- amorphous Si$_3$N$_4$ with surface densities of 4.3 NH$_2$ and 4.3 NH per nm², tricarbonyl(trimethylenemethane)ruthenium adsorbed on a full inhibitor layer of butyltrihydroxysilane (bound by Si(nBu)(OH)3 + NH2* → SiC4H11O3* + NH3; 3.4 per nm²), 1.16 nm² periodic slab model: r2SCAN+rVV10 (remark: not checked against measurements; one patch of a glass that a learned potential made; the slab has a lower form) molecular ΔE$_{ads}$ (negative for binding) -0.55 eV